Calculated properties

PbGaNbO5 (#15) by r²SCAN → electron effective mass m* 1.50 m₀
KAuPTe3 (C2/m) by r²SCAN+rVV10 → mean Bader charge on potassium atoms 0.83 e, mean Bader charge on gold atoms -0.28 e, mean Bader charge on phosphorus atoms -0.19 e, mean Bader charge on tellurium atoms -0.12 e